Simulation summary

With r2SCAN on HSE06 geometries, we obtain for the Y_Al–Nᵢ center in aluminum nitride (AlN) (charge +2, spin 1/2, about C1 symmetry, nucleus: N with 4 Al at 1.86 to 1.89 Å, 2.69 Å from the atom with the most spin) (remark: in a test radical the isotropic part was over 25% off the all-electron value) an a_iso(¹⁴N) of 9.51 MHz and a ¹⁴N dipolar HFCC A_dip (A∥ = A_iso + 2A_dip) of 3.03 MHz.

With DD-PBE0 on HSE06 geometries, we obtain for the Mg_B–Si_B center in h-boron nitride in P6₃/mmc (at the measured lattice, charge +1, spin 1/2, about C1 symmetry, nucleus: N with 3 B at 1.43 to 1.45 Å, 2.39 Å from the atom with the most spin) an a_iso(¹⁴N) of 8.59 MHz, a ¹⁴N dipolar HFCC A_dip (A∥ = A_iso + 2A_dip) of 2.67 MHz, an e²Qq/h (¹⁴N) of 0.22 MHz and a Voronoi spin population of the atom of 0.043 electrons.

Calculations on the Ca_Ga–In_Ga center in gallium nitride (GaN) (charge +1, spin 1, about Cs symmetry, nucleus: N with 3 Ga at 1.96 to 1.99 Å and 1 Ca at 2.26 Å, with the most spin, mean of 2 alike) with DD-PBE0 on HSE06 geometries yield an a_iso(¹⁴N) of 11.9 MHz, a ¹⁴N dipolar HFCC A_dip (A∥ = A_iso + 2A_dip) of 16.4 MHz, an e²Qq/h (¹⁴N) of 3.40 MHz and a Voronoi spin population of the atom of 0.692 electrons.